Sc3AlSe3S3 (space group R3)
functional: DFT-r2SCAN
directionally averaged hole effective mass (harmonic mean): 0.488 m_e

tetragonal LaNbO4
functional: DFT-r2SCAN
remark: doubtful
directionally averaged hole effective mass (harmonic mean): 2.287 m_e

Ruddlesden-Popper Ba2SnO4, under 3 GPa
functional: DFT-PBEsol
directionally averaged hole effective mass (harmonic mean): 1.560 m_e
median optical transition energy: 8.342 eV

magnesium cadmium mercury selenide (Mg3Cd2HgSe6) (space group P3m1)
functional: DFT-PBEsol
directionally averaged hole effective mass (harmonic mean): 0.270 m_e
G_Hill: 14.31 GPa
E_Hill: 39.15 GPa
elastic tensor component C11: 70.61 GPa
elastic tensor component C12: 42.98 GPa

strontium oxide (SrO) (space group P6_3/mmc), (11-20) in-plane biaxial strain of -2%
functional: DFT-r2SCAN
directionally averaged hole effective mass (harmonic mean): 0.838 m_e
median optical transition energy: 9.175 eV
E_strained − E_unstrained: 8.864 meV/atom
average of the two in-plane principal stresses (tension taken as positive): -4.036 GPa

K2SrPbSi2O7 (space group P3)
functional: DFT (LDA)
remark: doubtful
directionally averaged hole effective mass (harmonic mean): 7.074 m_e

wurtzite ZnO (space group P63mc), +1.5% shear strain between [11-20] and [1-100]
functional: TASK
directionally averaged hole effective mass (harmonic mean): 0.804 m_e
observed: unstrained ZnO (wurtzite, P63mc): hole mass = 0.59 m_e (single value)

PbIn2Te4 (space group I422), on the lattice of BaIn2Te4
functional: DFT-r2SCAN
directionally averaged hole effective mass (harmonic mean): 0.383 m_e

zinc-blende CdS (space group F-43m)
functional: DFT (LDA)
directionally averaged hole effective mass (harmonic mean): 0.246 m_e
G_Hill: 18.12 GPa
E_Hill: 50.01 GPa
elastic tensor component C11: 82.64 GPa
elastic tensor component C12: 62.89 GPa
observed: CdS (P63mc): hole mass = 0.81 m_e (300 K); CdS (hexagonal, P63mc): shear modulus = 15 GPa (polycrystal, 293 K), Young's modulus = 42 GPa (polycrystal, 293 K)

ordered Cs0.5K0.5Te0.5Se0.5 (space group P3m1)
functional: DFT-r2SCAN
directionally averaged hole effective mass (harmonic mean): 1.881 m_e

C2H6Zn (space group P21/c), at 4 GPa
functional: DFT (LDA)
directionally averaged hole effective mass (harmonic mean): 1.619 m_e

InGaSSe (space group Pmn21), -2% biaxial strain in the (001) plane
functional: GLLB-SC
directionally averaged hole effective mass (harmonic mean): 0.686 m_e

ordered Mg0.5Zn0.25Hg0.25Te (space group Amm2)
functional: AK13
directionally averaged hole effective mass (harmonic mean): 0.379 m_e

silver gallium selenide (AgGaSe2) (space group Ibam)
functional: mTASK
directionally averaged hole effective mass (harmonic mean): 0.779 m_e

lanthanum cobalt hydride (LaCoH6) (space group R-3m)
functional: TM
remark: doubtful
directionally averaged hole effective mass (harmonic mean): 4.970 m_e

Pb3GeO5 (space group P-43m)
functional: DFT (LDA)
directionally averaged hole effective mass (harmonic mean): 0.709 m_e